Calculated properties

We ran PBEsol ΔSCF on HSE06 geometries on a Si atom (bonded to 3 C at 1.86 to 1.97 Å; 1.8 Å from the defect's centre; 7.1 Å into the 4H-SiC from the interface) at a C vacancy (charge 0; 6.9 Å into the 4H-SiC from the interface) in a stack of SiO2 film on (11-20)-oriented 4H-SiC (remark: atoms' shifts narrowly missed their lab check; one small model of the interface; the frozen core made Si's shifts 12% too large in test molecules) and found that its ΔBE (Si 2p, same atom, with defect minus without) is -0.34 eV, its Si 2p core-level shift in the initial-state approximation, with respect to the same atom in the absence of the defect is 0.18 eV and its final-state component of the Si 2p CLS vs. the same atom in the defect-free cell is -0.52 eV.
When a Si atom (bonded to 3 O at 1.69 to 1.75 Å and 1 Hf at 2.69 Å; 1.4 Å from the defect's centre; 0.6 Å into the amorphous SiO2 from the interface) at an O vacancy (charge -1; spin moment 1 μB; 0.6 Å into the amorphous SiO2 from the interface) in a stack of m-HfO2(001)/a-SiO2 heterostructure is calculated with HSE06 ΔSCF (remark: atoms' shifts narrowly missed their lab check; one small model of the interface; the mean of any spin-split line; the frozen core made Si's shifts 12% too large in test molecules), the Si 2p binding energy shift relative to the average inside the defect-free amorphous SiO2 is -2.79 eV.
We ran HSE06 ΔSCF on a Si atom (bonded to 3 Si at 2.35 to 2.51 Å; 2.0 Å from the defect's centre; 6.2 Å into the Si from the interface) at a Si vacancy (charge 0; 7.7 Å into the Si from the interface) in a stack of SiO2/Si(001) (biaxial strain: 1.5%, compressive) (remark: atoms' shifts narrowly missed their lab check; one small model of the interface; the frozen core made Si's shifts 12% too large in test molecules) and found that its ΔBE (Si 2p, same atom, with defect minus without) is 0.18 eV.